| compound | system | functional | remark | shortest bond from adsorbate Ni to surface Ni [angstrom] | smallest bond length between Ni of the adsorbate and Al of the surface [angstrom] | smallest bond length between C of the adsorbate and Ni of the surface [angstrom] | longest Ni-C bond length in the adsorbate [angstrom] | longest C-O bond length in the adsorbate [angstrom] |
|---|---|---|---|---|---|---|---|---|
| Ni(CO)4 adsorbed on Al/Ni-terminated NiAl(110) precovered with 10.7 H per nm² | 0.94 nm² cell | rev-vdW-DF2 | the layer rearranges into a higher form than its reference, and a lower one may exist | 2.54 | 2.60 | 1.81 | 2.13 | 1.17 |